{"compound": "β-Si3N4", "space_group": "P6_3/m", "system": "Ge–O defect pair (GeSi–ON), charge 0, spin 1/2, on the N site with 3 Si at a mean 1.73 Å, about Cs symmetry, nucleus: N with 3 Si at 1.75 to 1.76 Å, 2.55 Å from the atom with the most spin", "method": "HSE06", "remark": "this charge is never the stable one", "¹⁴N isotropic hyperfine coupling constant [MHz]": 6.84, "dipolar hyperfine coupling T of ¹⁴N (A∥ = A_iso + 2T) [MHz]": 3.47, "CQ(¹⁴N) [MHz]": -1.94, "asymmetry parameter η": 0.26, "local spin population from Voronoi analysis [electrons]": 0.068, "s-projected spin magnetization within the atom's PAW sphere [electrons]": 0.003}
{"compound": "wurtzite GaN", "space_group": "P6_3mc", "system": "Mn on the Ga site (MnGa), charge -1, spin 5/2, about C3v symmetry, nucleus: N with 3 Ga at 1.90 to 1.91 Å and 1 Mn at 2.08 Å, 2.08 Å from the atom with the most spin", "method": "HSE06", "¹⁴N isotropic hyperfine coupling constant [MHz]": 1.19, "dipolar hyperfine coupling T of ¹⁴N (A∥ = A_iso + 2T) [MHz]": 0.31, "CQ(¹⁴N) [MHz]": -1.53, "asymmetry parameter η": 0.00, "local spin population from Voronoi analysis [electrons]": 0.064, "s-projected spin magnetization within the atom's PAW sphere [electrons]": 0.002}